At the PW91 level, Cs4BiTaH12 (P-3m1) shows an E_f of 0.00 eV/atom.

According to MACE-MPA-0+D3(BJ) (machine-learned potential), Ga2Ge4O11 (#2) has an E_f of -1.85 eV/atom.